Calculated properties

baddeleyite-type HfO₂, substitutional nitrogen impurity at the oxygen site, oxygen site having 3 hafnium neighbours, mean distance 2.08 Å, excess of spin-up over spin-down worth 1 μB at charge 0 and 0 μB at charge -1, charge -1 relaxed to a metastable form by HSE06 (remark: one charge is never the lowest (negative U); the host also self-traps holes; such barriers missed their lab check, and real ones can be far lower) → Marcus barrier for hole capture in charge state -1 0.21 eV